We ran transition-state theory on rev-vdW-DF2//r²SCAN+rVV10 (no better than guessing on published processes) on the initial uptake of MoF6 with no inhibitor on bare Mo(110) versus amorphous Si3N4 with 4.3 NH2 and 4.3 NH per nm² (precursor at 10 Pa) (remark: this method missed its lab check on sticking probabilities; first steps on ideal surfaces, not a film's selectivity; one patch of a glass that a learned potential made; the slab has a lower form; this approach missed its lab check on selectivity; uptake on Mo(110) may be too high) and found that its base-10 logarithm of the uptake rate on Mo(110) relative to Si3N4 at 250 °C is 2.2, its base-10 logarithm of the uptake rate on Mo(110) relative to Si3N4 at 400 °C is 2.9 and its base-10 logarithm of the uptake rate on Mo(110) relative to Si3N4 at 550 °C is 3.3.